r2SCAN meta-GGA predicts that tetragonal Na3Al5Se8 in P422 has a volume of 23.4 Å³ per atom.
r2SCAN+rVV10 predicts that orthorhombic NaSnP in Pnma has a volume of 24.8 Å³ per atom.
r2SCAN+rVV10 predicts that Na2InTi(PO4)3 in Cc has a volume of 12.6 Å³ per atom.
r2SCAN meta-GGA gives tetragonal SrLa3AlN3 in I4mm a volume of 21.2 Å³ per atom.
r2SCAN meta-GGA gives In4Ga5P9 in I-4m2 a volume of 22.6 Å³ per atom.
r2SCAN meta-GGA predicts that monoclinic ZnHfTa2O8 in C2/c has a volume of 11.6 Å³ per atom.
GGA-PBEsol gives antiperovskite La3AlN in Pm-3m a volume of 25.4 Å³ per atom.
HSE06 hybrid DFT gives orthorhombic Sb2SiO5 in Cmc2_1 a volume of 13.9 Å³ per atom.
r2SCAN meta-GGA gives monoclinic AgRh2O4 in P2/m a volume of 14.3 Å³ per atom.
HSE06 hybrid DFT predicts that Cs2SnO3 in Cmcm has a volume of 21.5 Å³ per atom.
r2SCAN+rVV10 gives KS6 in C2 a volume of 27.5 Å³ per atom.
r2SCAN+rVV10 predicts that trigonal Si3SbBr in P3m1 has a volume of 26.3 Å³ per atom.
r2SCAN meta-GGA gives cubic Hf3ZrC4 in Pm-3m a volume of 12.6 Å³ per atom.
r2SCAN meta-GGA predicts that rhombohedral Ca4MgO5 in R-3m has a volume of 12.8 Å³ per atom.
r2SCAN meta-GGA gives orthorhombic Pd2GeIrTe2 in Pnma a volume of 19.8 Å³ per atom.
r2SCAN meta-GGA gives rhombohedral HgZr(BO3)2 in R-3 a volume of 11.3 Å³ per atom.
r2SCAN meta-GGA gives Ba4La4Cu4Ti4O23 in P4/mmm a volume of 12.6 Å³ per atom.
r2SCAN meta-GGA gives triclinic CeHf7O16 in P-1 a volume of 11.9 Å³ per atom.
HSE06 hybrid DFT gives orthorhombic Cd8SnSi3O16 in C222 a volume of 13.1 Å³ per atom.
r2SCAN meta-GGA gives trigonal NiCoTe2 in P-3m1 a volume of 18.6 Å³ per atom.
r2SCAN+rVV10 gives monoclinic Ge2NbOF7 in P2_1 a volume of 14.5 Å³ per atom.
r2SCAN+rVV10 gives orthorhombic Zr2In2Si3Te in Pmmm a volume of 21.0 Å³ per atom.
r2SCAN meta-GGA gives trigonal Au2InTe6 in P-31m a volume of 27.6 Å³ per atom.
r2SCAN+U gives Co2TeO6 in P42/mnm a volume of 9.6 Å³ per atom.
revTPSS gives trigonal W2Cr3Ga in P-3m1 a volume of 13.3 Å³ per atom.
r2SCAN meta-GGA predicts that tetragonal TiWBi in P4/nmm has a volume of 21.2 Å³ per atom.
r2SCAN meta-GGA predicts that monoclinic Rb2CeO3 in C2/m has a volume of 19.2 Å³ per atom.
r2SCAN meta-GGA gives hexagonal Lu2Ni2I in P6_3/mmc a volume of 22.2 Å³ per atom.
HSE06 hybrid DFT gives orthorhombic AgAu2Sc3O6 in Cmcm a volume of 13.8 Å³ per atom.
r2SCAN meta-GGA predicts that trigonal Hf10Ga4Sn3 in P31m (no spin) has a volume of 20.4 Å³ per atom.
r2SCAN meta-GGA gives hexagonal Ti4CuC3 in P6_3/mmc (no spin) a volume of 11.5 Å³ per atom.
r2SCAN+rVV10 predicts that InAl3S4 in P63/mmc has a volume of 23.1 Å³ per atom.